Q: What does r2SCAN give for interfacial F in the Cu(111)/Ta-TaN(0001) coincidence interface (Ta-terminated TaN, WC structure type) (1 solute per 0.66 nm², 4:3 surface unit cell match, twist angle 30°, TaN strain -0.6% and -0.6%) (remark: not checked against measurements; an idealized interface, with no sites tried inside the TaN; the two sides sheared, so it depends on the coverage; the host has moments that may be an artifact; the conductor would break within itself first)?
A: The surface segregation energy E$_{seg}$^surf relative to substitution in bulk Cu, solute on the Cu fracture surface (negative if bound) is -2.44 eV.

Task: estimate the r2SCAN result for Bi at the Cu Σ11 (113) symmetric tilt GB with [1$\bar{1}$0] tilt axis (fcc) (A = 0.85 nm² per solute) (remark: not checked against measurements).
Answer: ΔE$_{seg}$,FS from substitutional bulk Cu, minimum-energy site on either fracture surface, negative if bound -3.11 eV

Q: What does r2SCAN give for Mg at the coincidence interface of Cu(111) with Si-terminated 3C-SiC(111) (one solute atom per 0.72 nm², matched at 13:9 surface cells, rotated by 13.9°, SiC strained by -1.4% and -1.4%) (remark: not checked against measurements; an idealized interface, with no sites tried inside the SiC; the conductor would break within itself first; includes a transfer of charge that parted faces wouldn't have)?
A: The surface segregation energy, substitutional solute in bulk Cu to the SiC fracture surface, negative if bound is -0.96 eV.

Task: estimate the r2SCAN result for Sn solute at the CSL-matched Cu(111)‖Ti(0001) interface (A = 0.66 nm² per solute, coincidence lattice of 4:3 surface meshes, azimuthal rotation 30°, Ti strained by -0.6% and -0.6%) (remark: not checked against measurements; an idealized interface, with no sites tried inside the Ti; the conductor would break within itself first).
Answer: energy change on moving the solute from a substitutional site in bulk copper to the titanium fracture surface (negative if bound) -1.48 eV

Q: What does r2SCAN give for chlorine at the coincidence-lattice interface of copper (111) with the nitrogen-terminated (111) face of TiN (1 solute per 0.66 nm², 4:3 surface unit cell match, twist angle 30°, TiN strain -2.4% and -2.4%) (remark: not checked against measurements; an idealized interface, with no sites tried inside the TiN)?
A: The surface segregation energy E$_{seg}$^surf relative to substitution in bulk Cu, solute on the Cu fracture surface (negative if bound) is -3.82 eV.

Task: estimate the r2SCAN result for interfacial Bi in the Cu(111)/Si$_{3}$N$_{4}$(0001) coincidence interface (beta polymorph of Si$_{3}$N$_{4}$) (1 solute per 0.50 nm², 9:1 surface unit cell match, twist angle 0°, Si$_{3}$N$_{4}$ strain -0.3% and -0.3%) (remark: not checked against measurements; an idealized interface, with no sites tried inside the Si3N4; the conductor would break within itself first; the fracture surfaces are metastable).
Answer: surface segregation energy E$_{seg}$^surf relative to substitution in bulk Cu, solute on the Cu fracture surface (negative if bound) -3.12 eV